First-principles data

gas-phase dissociative electron attachment e⁻ + InCl2(OEt) → InCl(OEt) + Cl⁻
functional: B2GP-PLYP-D3(BJ)//ωB97X-D3(BJ)
remark: not checked against measurements
thermochemical threshold Eth(0 K): 0.14 eV

electron-impact dissociative attachment of RuHF gas forming RuH and F⁻
functional: ωB97M-V//ωB97X-D3(BJ)
remark: not checked against measurements; a ground state's spin is unsure
thermochemical threshold Eth(0 K): 1.03 eV

dissociative electron ionisation of an isolated RuO₂Cl₂ molecule into RuOCl₂⁺, atomic oxygen and 2 outgoing electrons
functional: PBE0-D3(BJ)//ωB97X-D3(BJ)
remark: not checked against measurements
thermochemical threshold Eth(0 K): 13.36 eV

gas-phase dissociative ionization e⁻ + MoCl4(OiPr) → MoCl4 + OiPr⁺ (rearranged) + 2 e⁻
functional: ωB97M-V//ωB97X-D3(BJ)
remark: not checked against measurements
thermochemical threshold Eth(0 K): 7.89 eV